DFT results

Within DD-RSH-CAM, as a correction to r2SCAN+rVV10, the (001) barium yttrium oxide surface [Pnma] is found to have an ionisation energy by DD-RSH-CAM of 6.58 eV and an electron affinity by DD-RSH-CAM of 0.43 eV.